First-principles data

CuCd6InO8 (P-42m) by r2SCAN meta-GGA → density of electronic states g(E) within roughly 0.4 eV on either side of the Fermi level 0.153 states/eV per atom, spin polarisation near the Fermi level -58.14 %, largest local spin magnetic moment μ_spin 0.433 Bohr magnetons
Sc3AsTe (P2_1/m), Bi(Sc) defect (12-fold site), 1 in 18 by optB88-vdW → density of electronic states g(E) within roughly 0.4 eV on either side of the Fermi level 0.789 states/eV per atom
MgCu2 (P6_3/mmc) by DFT (PBEsol) → density of electronic states g(E) within roughly 0.4 eV on either side of the Fermi level 0.370 states/eV per atom
Mg2Pt5Cu (I4/mmm), neutral V(Mg) defect, 32-atom cell by HSE06 hybrid DFT → density of electronic states g(E) within roughly 0.4 eV on either side of the Fermi level 0.420 states/eV per atom
Sr2Ir3O8 (C2/m), N(O) defect (site 3 of 3), 1 in 16 by DFT (PBEsol) → density of electronic states g(E) within roughly 0.4 eV on either side of the Fermi level 0.440 states/eV per atom, spin polarisation near the Fermi level -1.52 %, M_tot per cell 0.658 Bohr magnetons, largest local spin magnetic moment μ_spin 0.159 Bohr magnetons
Hf6TiC4N3 (R3m), O(N) defect (site 3 of 3), 1 in 12 by r²SCAN+D3(BJ)-ATM (remark: doubtful) → density of electronic states g(E) within roughly 0.4 eV on either side of the Fermi level 0.224 states/eV per atom
TaW2MoP4 (P3m1), Hf(W) defect (site 1 of 2), 1 in 8 by BEEF-vdW → density of electronic states g(E) within roughly 0.4 eV on either side of the Fermi level 0.396 states/eV per atom
ScGe2BiSe5 (P3m1), Ag(Ge) defect (site 2 of 2), 1 in 8 by HSE06 hybrid DFT → density of electronic states g(E) within roughly 0.4 eV on either side of the Fermi level 0.098 states/eV per atom
Ba4MgIn (P4/mmm), neutral Ba vacancy (4-fold site), 24-atom cell by r²SCAN+SOC → density of electronic states g(E) within roughly 0.4 eV on either side of the Fermi level 1.062 states/eV per atom
YbAl2Ge2 (P-3m1) by r²SCAN+SOC → density of electronic states g(E) within roughly 0.4 eV on either side of the Fermi level 2.076 states/eV per atom
Fe3O4 (Amm2), Ga substituting for Fe (site 1 of 2), 1 in 18 by r2SCAN meta-GGA → density of electronic states g(E) within roughly 0.4 eV on either side of the Fermi level 0.245 states/eV per atom, spin polarisation near the Fermi level -19.20 %, M_tot per cell 5 Bohr magnetons, largest local spin magnetic moment μ_spin 3.896 Bohr magnetons
Ir2PtNiAl4 (P4mm) by r2SCAN meta-GGA → density of electronic states g(E) within roughly 0.4 eV on either side of the Fermi level 0.271 states/eV per atom
zirconium monosulfide (P4/nmm), Li(Zr) defect, 12.5% Li by r²SCAN+SOC → density of electronic states g(E) within roughly 0.4 eV on either side of the Fermi level 0.468 states/eV per atom
VMnFeCo (F-43m), Ni(Mn) defect, 1 in 8 by DFT (PBEsol) (remark: doubtful) → density of electronic states g(E) within roughly 0.4 eV on either side of the Fermi level 0.806 states/eV per atom, spin polarisation near the Fermi level -24.29 %, M_tot per cell 35.24 Bohr magnetons, largest local spin magnetic moment μ_spin 2.116 Bohr magnetons
La3Cu (P4/mmm) by vdW-DF3-opt2 → density of electronic states g(E) within roughly 0.4 eV on either side of the Fermi level 1.236 states/eV per atom
La2IrSn8 (Cmmm) by r2SCAN meta-GGA → density of electronic states g(E) within roughly 0.4 eV on either side of the Fermi level 0.396 states/eV per atom